compound & system & functional & distance from the Zn solute to the nearest Ru atom [Å] & atoms-in-molecules (AIM) charge of the Zn solute atom [e] & Voronoi volume of the Zn solute [Å3] \\
\hline
hcp Ru (10$\bar{1}$1)[1$\bar{2}$10] symmetric tilt grain boundary containing Zn & most energetically favourable site, 1 impurity atom per 0.66 nm² & DFT-r2SCAN & 2.56 & 0.27 & 13.3 \\